Computed values

compound  space group  method  computed energy gap [eV]
CaAl2Te4  #66  TASK  2.8